According to PBEsol ΔSCF on r2SCAN+rVV10 geometries, a surface Hf atom (bonded to 3 O and 4 F, and to C of the adsorbate; 2.2 Å below the adsorbate-free surface's top heavy atom) beside intact adsorbed InMe3 on fluorinated m-HfO2(-111) slab with 18.3 F atoms per nm² of surface (adsorbed at a surface density of 0.76 × 10¹⁴ per cm²) (remark: its lab check passed, but had no case like this; the surface is metastable, as it has a lower form; partly dissociated, with a bond stretched by over 18%; at best metastable, as a reacted form is lower; a bond of the surface opens; less sure for a transition metal in a compound) has a Hf 4f7/2 binding energy shift relative to the substrate peak of 0.49 eV.